First-principles data

| crystal | space group | system | theory | remark | resistivity ρ at 300 K [μΩ·cm] | measured |
|---|---|---|---|---|---|---|
| cubic Ti₂RuAl intermetallic | Fm-3m | - | DFT-PBEsol | doubtful | 103.8 | - |
| hexagonal hafnium zirconium nitride HfZrN₂ | P-6m2 | - | DFT-PBEsol | - | 14.8 | - |
| rhombohedral Ti₃W₃Al₂ intermetallic | R32 | - | DFT-PBEsol | doubtful | 165.5 | - |
| A15 trimolybdenum silicide | Pm-3n | - | DFT-PBEsol | - | 12.9 | resistivity 21.6 μΩ cm (293 K) |
| trigonal TaWMo intermetallic | P3m1 | - | DFT-PBEsol | - | 4.3 | - |
| B2 MgLa | Pm-3m | +1% uniaxial strain along [001] | DFT-PBEsol | - | 41.6 | - |
| C15 HfZn2 | Fd-3m | -0.8% biaxial strain in the (001) plane | DFT-PBEsol | - | 69.1 | - |
| tetragonal Ge₂Si₂TiW | P4mm | - | DFT-PBEsol | - | 18.2 | - |
| anti-NiAs-type niobium nitride | - | -2% isotropic strain within the (0001) plane | DFT (r2SCAN) | - | 18.0 | unstrained NbN (fcc, Fm-3m): resistivity 78 μΩ cm |
| CsCl-type AgSc | - | - | DFT-PBEsol | - | 22.0 | - |
| tetragonal CHfN₂Ti₂ | I4/mmm | - | DFT-PBEsol | - | 25.1 | - |
| NaIn | Fd-3m | -1.2% biaxial strain in the (001) plane | DFT (r2SCAN) | - | 27.3 | - |